α-cristobalite SiO2(101) surface with 4.9 single silanol groups per nm², C atom (in C8H17FeN2; bonded to 3 H and C; C-C 1.53 Å; one of 4 alike) of the adsorbed product of the step O-H* + Fe(iPr-amd)2 → O-Fe(iPr-amd)* + HiPr-amd (iPr-amd = N,N'-diisopropylacetamidinato), adsorbed at an areal density of 0.61/nm²
functional: r²SCAN+rVV10
remark: the product may have lower forms
C–H bond length: 1.09 angstrom
Δz above the uppermost heavy atom of the adsorbate-free surface: 1.8 angstrom

V_O defect in the interface region of GeO2 on Ge(001), 2.1 Å into the amorphous GeO2 from interface 1, total charge +1, reaction: Ge-H-Ge → Ge-Ge + H on a nearby anion
functional: r²SCAN + harmonic transition-state theory
remark: one path at one site in one model; the products have a lower arrangement; only H's modes are counted; no tunnelling; not checked against measurements
deuterium kinetic isotope effect (k_H/k_D) for the backward reaction at 125 °C: 4.8
deuterium kinetic isotope effect (k_H/k_D) for the backward reaction at 400 °C: 2.6

amorphous 5:1:6 indium-gallium-zinc oxide, O atom (bonded to 1 In and 3 Zn; 3.03 Å from the defect) at an O vacancy holding one H (charge -1; as H on metal; the missing O was bonded to 4 Zn; nearest metals Zn at 1.8 Å, Zn at 1.9 Å, Zn at 2.1 Å, Zn at 2.1 Å and Ga at 3.5 Å)
functional: r2SCAN meta-GGA
remark: such values missed their lab check; a learned potential made the glass; it may ionize in a larger cell; metals trap two of the electrons, and in HSE06 such forms are almost never as stable as charge +1
NQCC C_Q for ¹⁷O: 1.90 MHz
EFG tensor asymmetry: 0.39

gas-phase dissociative electron attachment e⁻ + PMe2(tBu) → PMe2⁻ + tBu
functional: B2GP-PLYP-D3(BJ)//ωB97X-D3(BJ)
remark: not checked against measurements
thermodynamic threshold (T = 0 K): 2.23 eV

aqueous-phase scission of the germanium–silicon bond in GeH(SiH3)(OH)-SiH3 (a molecular model for SiGe) by the NH2O⁻ ion, microsolvated by 3 additional H2O, c(etchant) = 1 mol/L, direct path without an adduct
functional: r²SCAN-D4/SMD//B3LYP-D4
remark: this method missed its lab check
ΔG of the reactant complex vs. separated reactants (25 °C): -2.5 kJ mol⁻¹
ΔG of the intermediate vs. separated reactants (bond broken, new group bound to the center, 25 °C): 72.3 kJ mol⁻¹
ΔG(separated reactants → TS2) at 25 °C (H transfer): 72.6 kJ mol⁻¹
relative free energy of the product complex (PC) at 25 °C, with the sum of the isolated reactants set to zero: -6.2 kJ mol⁻¹

H2 adsorbed on bare rutile TiO2(110), coverage 0.87 per nm², intact
functional: HSE06-D3//r²SCAN+rVV10
remark: depends on the slab's thickness
E_slab+ads − E_slab − E_ads,free: -0.21 eV

hydroxyl-terminated MgO(111) (bridging OH, 13.1 nm⁻²), band of the O-H stretch of hydrogen-bonded OH bonded to three Mg (3 modes per cell) at the reacting site after the step O-H* + HfCl4 → O-HfCl3* + HCl, 0.9 nm² per periodic cell
functional: r²SCAN+rVV10
remark: the product may have lower forms
mean length of the bonds involved in the stretch: 0.964 angstrom
Cartesian interatomic force constant along the bond: 47.6 eV/Å²
H-bond contact distance between H and Cl: 2.26 angstrom

S3 Se1 Zn4 (space group P-43m), zinc-site tin (Sn_Zn), chemically ordered alloy, elemental reservoirs (Δμ_i = 0 for all species)
functional: HSE06 hybrid DFT
remark: not checked against measurements
defect formation energy with E_F halfway between the VBM and CBM: 2.59 eV
lowest-formation-energy charge state at midgap: 1 e
defect formation energy at the valence band maximum (q = +2): -0.39 eV
defect formation energy at the valence band maximum (q = +1): 1.08 eV
defect formation energy at the valence band maximum (q = 0): 2.62 eV

gas-phase silylation reaction HfF4 + Si2Cl6 → Hf(SiCl3)F3 + SiCl3F
functional: ωB97X-D3(BJ)
remark: an atom bridges the metal and another atom in the product
Δ_rS(298 K, 1 bar): 25.2 J/(mol K)
ZPE correction to ΔH_rxn: 0.9 kJ mol⁻¹

near-interface V_O at the 4H-SiC(1-100)/SiO2 interface, 1.3 Å from interface 1 in a-SiO2, coordinated by 2 Si
functional: HSE06 hybrid DFT
remark: one site in one model; one charge is only metastable; not converged with the cell's size; this method missed its lab check; includes rebonding
E_vert(+1 → 0) − E_V in 4H-SiC: 2.75 eV
E_relax after vertical transition (+1 → 0): 3.86 eV
ΔQ = (Σ m_i ΔR_i²)^½ between charge states +1 and 0: 10.8 amu^½ Å

aqueous cleavage of the Ge-Ge bond of GeH-Ge at a corner of a ten-atom cage cut from germanium and capped with H, as on a (111) face (a cluster model of germanium) by HF, explicit solvation by 3 extra waters, 1 molar etchant, dissociative channel
functional: LC-ωPBE-D3(BJ)/SMD//B3LYP-D4
remark: this method missed its lab check; the change with temperature is unreliable; ωB97M-V's barriers for Ge and SiGe are far above those from measured etch rates
log10(k_Eyring/s⁻¹) per bond at 80 °C with 1 mol/L etchant: -14.8

S vacancy in the near-interface region of amorphous HfO2 on a single MoS2 layer, 1.5 Å into monolayer MoS2 from interface 1, site bonded to 3 Mo
functional: HSE06+D3(BJ)
remark: one site in one model; this method missed its lab check
A_iso(95Mo) of the atom with the highest spin population, q = -2: 33.5 MHz